{"formula": "PuTaO6", "sg": "C2/m", "xc": "r²SCAN shifted to the HSE06 gap", "zero-frequency electronic refractive index": 2.60, "electronic dielectric constant": 6.74, "n(589 nm)": 2.99, "birefringence in the long-wavelength limit": 0.038, "birefringence Δn at 589 nm": 0.081, "direct optical absorption onset E_onset at 1 μm⁻¹ [eV]": 2.46}
{"formula": "Ti4AgIn", "sg": "Cmmm", "xc": "r2SCAN meta-GGA", "formation energy per atom [eV atom⁻¹]": -0.14}